formula; space group; method; V–O nearest-neighbor distance [Å]; U–O nearest-neighbor distance [Å]
orthorhombic UVO5; Pbcm; r2SCAN+U; 1.58; 2.07